## Rb2Sn2O3 (rubidium tin oxide) (I2_13), (110) slab
r2SCAN meta-GGA results
remark: may be polar
specific surface energy: 0.5 J/m²

## Hf9Ta7N24 (hafnium tantalum nitride) (Pm), (10-2) slab
r2SCAN meta-GGA results
remark: perhaps lowered by a distortion
specific surface energy: 1.7 J/m²

## YbNi2As2 (ytterbium nickel arsenide) (P4/nmm), (201) slab, no spin
r2SCAN meta-GGA results
specific surface energy: 1.0 J/m²

## Pd2CuSb (palladium copper antimonide) (Fm-3m), (331) slab
r2SCAN meta-GGA results
specific surface energy: 0.9 J/m²

## YbTi8O6 (ytterbium titanium oxide) (P2/m), (101) slab
r2SCAN meta-GGA results
specific surface energy: 1.5 J/m²

## cesium-intercalated graphite (CsC8) (P6_222), (0001) slab, another cut
r²SCAN+rVV10 results
specific surface energy: 0.3 J/m²

## monazite-type neodymium vanadate, (110) slab
r2SCAN meta-GGA results
specific surface energy: 0.6 J/m²

## La3Si6N11 (P4bm), (110) surface
r2SCAN meta-GGA results
specific surface energy: 2.1 J/m²

## Co4Si3P (R3), (10-11) slab, no spin
r2SCAN meta-GGA results
specific surface energy: 1.4 J/m²

## baddeleyite-type TiO2 (P21/c), (110) surface
r2SCAN meta-GGA results
specific surface energy: 1.2 J/m²
observed: TiO2 (rutile, P42/mnm): mean surface energy 2.2 J/m² (anhydrous surface)

## TbCuS2 (terbium copper sulfide) (P2_1/c), (110) slab
r²SCAN+rVV10 results
specific surface energy: 0.9 J/m²

## LaTi3VN5 (Pmmn), (001) surface
DFT (PBEsol) results
specific surface energy: 0.9 J/m²

## Ni2AlSi (nickel aluminum silicide) (Fm-3m), (331) slab, no spin
r2SCAN meta-GGA results
specific surface energy: 1.6 J/m²

## Na4MgAl2GeO8 (Pc), (010) surface
r2SCAN meta-GGA results
specific surface energy: 0.8 J/m²

## Sr3B2N4 (Pm-3m), (110) slab
r2SCAN meta-GGA results
remark: may be polar
specific surface energy: 1.2 J/m²

## La4Ir9B2 (P-3m1), (10-13) surface
r²SCAN+rVV10 results
specific surface energy: 2.2 J/m²

## Li3Zn2Be2Al3S10 (I-42d), (112) slab
r2SCAN meta-GGA results
specific surface energy: 0.8 J/m²

## ScMoO3 (Pnma), (021) surface
r2SCAN meta-GGA results
specific surface energy: 1.7 J/m²

## LaBiAl2O6 (lanthanum bismuth aluminum oxide) (Cmc2_1), (130) slab
r2SCAN meta-GGA results
specific surface energy: 1.4 J/m²

## Li4MgO3 (lithium magnesium oxide) (R-3m), (10-17) slab
r2SCAN meta-GGA results
specific surface energy: 0.9 J/m²

## Rb15Sc7Ir8O30 (C2/m), (201) surface
r2SCAN meta-GGA results
remark: may be polar
specific surface energy: 0.8 J/m²

## Zr2O3Se (P2_1), (101) slab
r2SCAN meta-GGA results
specific surface energy: 0.8 J/m²

## Y4ScN5 (C2/m), (31-2) surface
r²SCAN+rVV10 results
specific surface energy: 1.3 J/m²

## LaMn3Ti4O12 (lanthanum manganese titanium oxide) (Im-3), (100) slab
r2SCAN meta-GGA results
remark: perhaps lowered by a distortion
specific surface energy: 1.4 J/m²